DFT results

collision-limit rate theory on PBE0-D3(BJ)//ωB97X-D3(BJ) run on homogeneous gas reaction in which Sc(CH3)2Cl and Al(CH3)3 swap ligands to yield Sc(CH3)3 and Al(CH3)2Cl (remark: not checked against measurements; no saddle was found, and the real rate may be far lower; the pair may be trapped as a complex) finished: log10 of an upper limit on the rate constant (cm³ molecule⁻¹ s⁻¹) at 100 °C in the high-pressure limit = -18.1, log10 of an upper limit on the rate constant (cm³ molecule⁻¹ s⁻¹) at 200 °C in the high-pressure limit = -16.0, log10 of an upper limit on the rate constant (cm³ molecule⁻¹ s⁻¹) at 300 °C in the high-pressure limit = -14.7, log10 of an upper limit on the rate constant (cm³ molecule⁻¹ s⁻¹) at 400 °C in the high-pressure limit = -13.7
PBEsol on r2SCAN+rVV10 geometries run on short-circuited W(110)/Hf0.5Zr0.5O2(001)/W(110) capacitor with a polar Pca2_1 film, 8 cation planes thick, ordered alloy, bcc W strained to fit the film, abrupt single-domain model, polarization counted from cubic fluorite, with 1 O removed for each outermost cation at its top interface (remark: not checked against measurements; such voltages were far off in lab checks, mostly with the wrong sign) finished: top-minus-bottom electron barrier asymmetry at D = 0, expressed as a voltage = -0.67 V
DD-r2SCAN run on β-Si3N4 [P63/m], vacancy of Si next to interstitial H, net spin 1 μB at charge 0 and 0 μB at charge -1 finished: ΔQ (0/-1) = 1.03 amu^½ Å, largest shift in atomic position between the relaxed 0 and -1 charge states = 0.11 Å
r2SCAN+rVV10 run on Q³ α-cristobalite SiO2(101) surface (4.9 SiOH nm⁻²), band of the bend of OH bonded to Si (the higher in wavenumber of 2 such; one mode per cell) at the reacting site after the step O-H* + SiMe3(NEt2) → O-SiMe2(NEt2)* + CH4, 1.6 nm² cell (remark: such values missed their lab check in r2SCAN+rVV10; the product may have lower forms) finished: harmonic vibrational frequency = 1268 1/cm
PBEsol ΔSCF on r2SCAN+rVV10 geometries run on clean Mo(110), surface Mo atom (bonded to 10 Mo, and to N of the adsorbate; 0.2 Å above the adsorbate-free surface's top heavy atom) beside intact adsorbed HfCp(NMe2)3, coverage 0.89 per nm² (remark: its lab check passed, but had no case like this; partly dissociated, with a bond stretched by over 18%) finished: Mo 3d5/2 binding energy (referenced to the Fermi level, calibrated to one measured line) = 227.76 eV, Mo 3d5/2 chemical shift referenced to the substrate's own Mo 3d5/2 line = -0.13 eV
DFT (r2SCAN) run on amorphous In-Ga oxide (In:Ga = 1:5), O atom (neighbours Ga at 1.96 Å (which has 4 O), Ga at 1.98 Å (5 O), Ga at 2.07 Å (6 O), In at 2.28 Å (5 O); 2.75 Å from the defect) at an O vacancy holding one H (charge 0; as H on metal; the missing O was bonded to 3 Ga; nearest metals Ga at 1.8 Å, Ga at 2.1 Å, Ga at 2.1 Å, In at 3.2 Å and Ga at 3.4 Å) (remark: a learned potential made the glass; it may ionize in a larger cell; this form is never the stable one in HSE06) finished: s contribution to the local spin moment in the PAW sphere = 0.006 electrons, p contribution to the atom's net spin in its projector augmented-wave (PAW) sphere = 0.034 electrons
PBEsol on rescaled r2SCAN geometries run on tetragonal ditungsten nitride [I4_1/amd, #141], unsupported (101) film with a thickness of 0.75 nm, made, 12 atomic layers, both faces W-terminated and cut 0.94 Å above the next N/W layer (remark: not checked against measurements) finished: energy per atom relative to the bulk crystal at 0 K = 0.669 eV/atom, excess energy per unit nominal surface area at 0 K = 3.38 J m-2
rev-vdW-DF2 run on reaction Al(acac)I* → Al(acac)* + I* on Al-terminated NiAl(100), acac: acetylacetonate (remark: close to its periodic image, so may depend on the cell's size) finished: Al-I bond length in the transition state (breaking bond) = 3.29 Å, magnitude of the imaginary vibrational wavenumber at the saddle point, slab kept rigid = 22 1/cm, q_ads(TS), net Bader charge = -2.30 e, ZPE correction to E_a,fwd = 0.02 eV